First-principles data

Crystal, Space group, Case, Theory, Remark, Result, measured
ordered In0.25Al1.75NP, Cm, "germanium substituting for aluminum (Ge_Al) (site 7 of 7), with 14.3% germanium", DFT-r2SCAN, -, lattice constant a 24.03 Å; lattice constant b 3.501 Å; lattice constant c 6.142 Å; mean distance from the doped site to its 2 nearest neighbours 2.184 Å; change in volume per atom 1.903 %, -
β-Y2Si2O7, C2/m, "(110) surface, 10.8 Å film", DFT-PBEsol, doubtful: it includes the strain energy of another functional's geometry, surface energy 1.17 J/m², -
iron arsenide FeAs2, Pnnm, "(010)-oriented surface, t_film = 17.6 Å", DFT (LDA), doubtful, mean distance to the nearest neighbour 2.296 Å; distance between the film's outermost nuclei 16.45 Å; shortest distance between two atoms 2.210 Å, -
Cu, Fm-3m, "substitutional nickel (Ni_Cu), sublattice concentration 1/27", DFT-PBEsol, -, density of states within about 0.4 eV of the Fermi level 0.323 states/eV per atom, -
Al4As3Sb, R3m, "Te substituting for As (site 2 of 3), 1 in 12", DFT (LDA), doubtful: it includes the strain energy of another functional's geometry, substitution energy 0.97 eV, -
NbTaCN(11-20) slab, R-3m, t_film = 6.3 Å, DFT-r2SCAN, -, density of states within about 0.2 eV of the Fermi level 0.506 states/eV per atom, -
rock-salt BaTe, Fm-3m, "(110) surface, 12.5 Å film", PBE+D3, -, electron affinity 2.12 eV, "BaTe (cubic, Fm-3m): electron affinity 1.43 eV (298 K)"
Zn4SeS3, P-43m, -, PET-MAD-S 1.6 (machine-learned potential), -, highest zone-centre vibration of the computed cell 306.9 cm⁻¹; energy of mixing from ZnS and ZnSe in the F-43m structure 8.510 meV/atom, -
ordered Ge0.25Si0.75O2, Pmmm, "neutral silicon-site vacancy (V_Si) (site 2 of 3), cell size N_atoms = 36", PW91, "doubtful: the moment doesn't fit the electron count, so bands are partly filled on this k-mesh", net spin moment of the cell 3.377 μB; largest spin moment on one atom 0.565 μB, -
ordered Ge0.4Si0.6, P-1, "arsenic substituting for germanium (As_Ge) (next to 2 Ge and 2 Si), sublattice concentration 1/16", DFT-PBEsol, doubtful: it includes the strain energy of another functional's geometry, substitution energy 0.44 eV, -
W2Se3S, Cm, "sheet, 1 layer", r2SCAN+D3(BJ), -, mean distance to the nearest neighbour 2.466 Å; height between the outermost atoms 3.420 Å; lattice constant a 6.533 Å; lattice constant b 11.32 Å, -
Remeika phase Sn13Co4La3, -, "neutral tin-site vacancy (V_Sn) (12-fold site), 40-atom supercell, referenced to the pure elements", DFT-PBE, doubtful: it includes the strain energy of another functional's geometry, formation energy -0.28 eV, -
barium aluminum arsenide Ba2AlAs, Amm2, -, SevenNet-l3i5 (machine-learned potential), -, shear modulus (Hill average) 14.54 GPa; Young's modulus (Hill average) 36.11 GPa; Poisson's ratio (Hill average) 0.242; longitudinal speed of sound in a polycrystal 3.083 km/s; transverse speed of sound in a polycrystal 1.798 km/s; elastic Debye temperature 181.9 K, -
ordered Mg0.5Zn0.5I2, P2/m, -, r2SCAN+rVV10, -, hole mass (harmonic mean over directions) 0.699 m_e, -
AlN, F-43m, "Se substituting for N, 1 in 27", DFT-r2SCAN, doubtful: it includes the strain energy of another functional's geometry, substitution energy 5.63 eV, -
intermetallic MnFe6, C2/m, -, MACE-MPA-0 (machine-learned potential), -, volume 10.8 Å³ per atom, -
tetragonal InAgS2, -, "neutral sulfur-site vacancy (V_S), 32-atom supercell, referenced to the pure elements", DFT-PBEsol, -, formation energy 1.87 eV, -
PbSnSe2Te, R3m, -, optB86b-vdW, doubtful: it includes the strain energy of another functional's geometry, formation energy -0.28 eV per atom, -
lithium indium sulfide LiInS2, -, "thin film exposing the (11-20) face, ~8 Å thick, indexed on the ordered crystal's axes", HSE06@PBE, -, calculated smallest direct gap 3.571 eV, -
titanium tin oxide TiSnO4, I-4m2, -, PET-MAD-S 1.6 (machine-learned potential), -, volume 12.6 Å³ per atom, -
eta-Sn4Au, Ccce, -, r2SCAN+rVV10, -, density of states within about 0.4 eV of the Fermi level 0.372 states/eV per atom, -
body-centered tetragonal ZnO(100) slab, -, t_film = 11.1 Å, PBE0@PBE, -, calculated band gap 3.55 eV, "bulk ZnO (hexagonal, P63mc): band gap 3.3 eV"
aluminum gallium nitride AlGa2N3, Imm2, "(100)-oriented surface, t_film = 6.3 Å", PBE+D3(BJ), -, electron affinity 3.79 eV, -
ordered Ge0.5Si0.5O2(100) slab, Cmmm, t_film = 15.2 Å, HSE06@PBE, -, calculated band gap 4.82 eV, -